Simulation summary

underdense amorphous InGaZnO$_{4}$ of density 4.75 g/cm³, O atom (neighbours Ga at 1.80 Å (which has 4 O), In at 2.16 Å (5 O), In at 2.25 Å (4 O); 3.26 Å from the defect) at an O vacancy (charge +1; the missing O was bonded to 1 In and 2 Zn; nearest metals In at 1.9 Å, Zn at 2.4 Å, Zn at 2.7 Å, Ga at 3.2 Å and Ga at 3.4 Å) / LAK on r2SCAN geometries (remark: a learned potential made the glass; this form is never the stable one in HSE06) / atomic s spin population ρ$_{s}$ in the PAW sphere: 0.007 electrons / p-projected spin density integrated over the atomic PAW sphere: 0.055 electrons